Compound  Space group  Theory  PBEsol (∂P/∂T)_V at 300 K [MPa/K]
Be2 F6 Na1 Rb1  P2₁  DFT-PBEsol  1.97
β-TaON  -  DFT-PBEsol  3.62
Ca2 Li10 O7  P3̄m1  DFT-PBEsol  5.15
In1 N1 Th3  Pm3̄m  DFT-PBEsol  2.56